Computed values

| formula | system | method | remark | result |
|---|---|---|---|---|
| clean (0001) surface of cobalt | inhibitor layer of acetylacetone (enol) (bound by Hacac → C5H7O2* + ½ H2), supercell area of 1.47 nm² | rev-vdW-DF2//r2SCAN+rVV10 | r2SCAN+rVV10 missed its lab check on layers' densities and losses | differential adsorption reaction energy per molecule, 0 → 0.7 molecules/nm² (negative = exothermic) -1.13 eV; differential adsorption reaction energy per molecule, 0.7 → 1.4 molecules/nm² (negative = exothermic) -1.09 eV; differential adsorption reaction energy per molecule, 1.4 → 2 molecules/nm² (negative = exothermic) -1.26 eV; differential adsorption reaction energy per molecule, 2 → 2.7 molecules/nm² (negative = exothermic) -0.39 eV; differential adsorption reaction energy per molecule, 2.7 → 3.4 molecules/nm² (negative = exothermic) 1.07 eV |
| splitting of chemisorbed AlH(CH3)2Br into adsorbed Al(CH3)2Br and a hydrogen adatom on Al-terminated Al3Ta(110) | - | RPBE//rev-vdW-DF2 | this method puts whole depositions too far uphill | surface reaction energy ΔE, each adsorbate in its own cell 0.28 eV |
| single N-for-O substitution in amorphous-phase Ga2O3 | at an O site with original Ga–O bond lengths of 1.86, 1.86 and 1.91 Å | HSE06 (relaxed in HSE06) | a learned potential made the glass; not checked against measurements, and a related check on crystals missed; one site in one model | incorporation energy of ½N2 into the O vacancy (initial charge 0, final charge -1, Fermi energy at the CBM, negative if exothermic) -1.14 eV; incorporation energy of ½N2 into the O vacancy (initial charge +2, final charge -1, Fermi energy at the CBM, negative if exothermic) -4.03 eV |
| amorphous Si3N4, surface groups: 4.3 NH2/nm² + 4.3 NH/nm² | reaction Hhfac → hfac* + H* (by O-H scission, opening one of the surface's Si-N bonds; Hhfac = hexafluoroacetylacetone (enol)), cell footprint 1.16 nm², gas pressure set to 10 Pa | transition-state theory on r2SCAN+rVV10 | this method missed its lab check on sticking probabilities; its edge-sharing tetrahedra may be unusually reactive; one patch of a glass that a learned potential made; the product can fall back, so it assumes a further step that takes 1 s; the slab has a lower form; with estimated vibrations | base-10 logarithm of the per-site net rate in s⁻¹ at 150 °C, assuming no competing reactions -4.4; base-10 logarithm of the per-site net rate in s⁻¹ at 250 °C, assuming no competing reactions -6.2; base-10 logarithm of the per-site net rate in s⁻¹ at 350 °C, assuming no competing reactions -7.4; base-10 logarithm of the per-site net rate in s⁻¹ at 450 °C, assuming no competing reactions -8.3 |